DFT results

The reaction Ti(NMe2)3* → Ti(NMe2)2* + NMe2* (further dissociation; following Ti(NMe2)4 → Ti(NMe2)3* + NMe2*; the grafted Ti is bonded to three Cu of the surface) on Cu(111) clean surface (cell cross-section 0.88 nm² parallel to the surface) was studied in RPBE//r2SCAN+rVV10 (remark: not checked against measurements; a structure isn't fully relaxed; the saddle may be that of another motion), where its E$_{act}$ equals 2.07 eV and its reverse activation energy equals 0.05 eV.

a Ga dangling bond (backed by three N) near the interface of SiO2 on GaN(1-100) (0.7 Å into the GaN from interface 2, total charge 0, reaction: Ga• + H2O → Ga-OH + H) was studied in RPBE (remark: one path at one site in one model; a doubtful saddle; no saddle lies above both ends; not checked against measurements), where its reverse activation energy equals 0.00 eV.

a molybdenum vacancy close to the a-HfO$_{2}$/ML-MoS$_{2}$ interface (3.0 Å into monolayer MoS$_{2}$ from interface 1, site bonded to 6 S) was studied in TASK (remark: one site in one model; shallow levels aren't counted; includes a wider rearrangement of the stack; the carrier is trapped on other atoms nearby), where its stable charge q (E$_{F}$ at the ML MoS$_{2}$ VBM) equals 4 e and its thermodynamically stable charge state q at E$_{F}$ = E$_{c}$ of monolayer MoS$_{2}$ equals -2 e.

A N substitutional on O in o-HfO$_{2}$ [Pca2$_{1}$] (O site with Hf coordination number 3 and average bond distance 2.10 Å, supercell moment 1 μB for charge +2, 0 μB for charge +1, metastable atomic arrangement for charge +1) was studied in HISS (remark: such values missed their lab check), where its structural relaxation energy of the q = +2 state from the atomic positions of the q = +1 state equals 1.34 eV, its Huang–Rhys factor S for relaxation in charge state +2 from the geometry of charge state +1 equals 33, its ħω_eff, charge state q = +2, along the +2/+1 configuration coordinate equals 36 meV, its structural relaxation energy of the q = +1 state from the atomic positions of the q = +2 state equals 1.31 eV, its Huang–Rhys factor S for relaxation in charge state +1 from the geometry of charge state +2 equals 35 and its ħω_eff, charge state q = +1, along the +2/+1 configuration coordinate equals 33 meV.

A Ge substitutional on Si complexed with a Sn substitutional on Si in alpha-quartz SiO$_{2}$ [P3$_{2}$21] (charge -1, spin 1/2, about C1 symmetry, nucleus: O with 1 Si at 1.61 Å and 1 Ge at 1.75 Å, 3.33 Å from the atom with the most spin) was studied in HSE06 (remark: a lower, rearranged state exists), where its p-orbital spin population in the atom's PAW sphere equals 0.006 electrons.

Nb diffusing by the vacancy mechanism in cubic AuAl$_{2}$ [Fm$\bar{3}$m] (substituting for Al, as a complex with a vacant Al site) was studied in RPBE on r2SCAN geometries (remark: not checked against measurements), where its E$_{b}$(solute–vacancy), with E$_{b}$ > 0 for attraction equals 0.65 eV.

Within HSE06, a Ga vacancy containing 3 extra H near the interface of an amorphous SiO$_{2}$ film on amorphous InGaZnO$_{4}$ (within non-crystalline InGaZnO$_{4}$, 2.6 Å from interface no. 1) (remark: one site in one model; this method missed its lab check) is found to have an isotropic O-17 hyperfine coupling constant of the atom with the largest spin density, charge state +1 of -46.6 MHz.

Within RPBE, Ti-site Sn at the (113) twin boundary in the C54 phase of TiSi$_{2}$ (area per solute 0.72 nm², axis convention a < b < c) (remark: not checked against measurements; the fracture surfaces are metastable) is found to have a Rice-Wang change in work of separation per solute atom, solute left in its as-cleaved position (negative if embrittling) of -1.58 eV.